Simulation summary

formula; symmetry; system; method; remark; result; lab value
Ca2Rh3AgO8; R3m; neutral Ca vacancy (6-fold site), 56-atom cell; r2SCAN+D3(BJ)-ATM; -; "cell spin magnetic moment 2 μ_B; highest spin moment of any atom 0.403 μ_B"; -
gamma-tungsten trioxide; -; tungsten-site scandium (Sc_W) (site 1 of 2), 1 in 8; DD-RSH-CAM; doubtful; "calculated maximum bandgap in the neighbourhood of the Fermi energy 1.896 eV; cell spin magnetic moment 3 μ_B"; WO3 (P21/c): band gap 2.6 eV (n-type)
tetragonal AgBiOSe; No. 129; -; DFT (PBEsol); -; V/N 18.5 Å³ per atom; -
tetragonal AgCd2TlS4; No. 121; sulfur-site oxygen (O_S), 1 in 16; DFT (r2SCAN); -; substitutional energy -0.24 eV; -